With r²SCAN+rVV10, we obtain for BaLuGaSe4 [Pnma] a formation energy of -1.68 eV/atom.
With HSE06+D3, we obtain for Al2S3 [I41/amd] a formation energy of -1.26 eV/atom. Experiment gives Al2S3 (P61) a formation enthalpy of -724 kJ/mol (single crystal, 298 K).
With r²SCAN+rVV10, we obtain for ThTaMoO6 [P2_1/c] a largest atomic moment of 1.10 μB, a magnetisation of 0.00 T and a lead of parallel spins over the best other order of -172 meV per magnetic atom.
With r²SCAN, we obtain for ScZr6Sn2N6 [R-3m] a density of 7.09 g/cm³, an energy above competing phases of 62 meV/atom, a cohesive energy of 6.52 eV/atom and a states at Fermi level of 0.29 per eV per atom.
With r²SCAN, against HSE06's band edges, we obtain for an interstitial Na atom (Na(i)) in SrYScO4 [Pnma] a defect's donor level, below the conduction-band bottom of 0.51 eV and a defect's deepest level, from the nearer band edge of 0.51 eV.
With the Bethe-Salpeter equation (on r²SCAN's bands), we obtain for La8O8NS2F [P2/m] (gap: HSE06) a binding energy of the lowest singlet exciton by the Bethe-Salpeter equation of 0.592 eV, a total oscillator strength of the first bright exciton of 0.12 per nm³, a best-polarised oscillator strength of the first bright exciton of 0.4 per nm³ and a height of the lowest singlet exciton above the lowest triplet of 202.1 meV.
With r²SCAN, we obtain for NbMo7 (312) [P4/mmm] a surface energy of 3.09 J/m2.
Calculations on the (001) surface of Eu4WO7 [P21] with RPBE yield an adsorption energy of H by RPBE of 0.48 eV.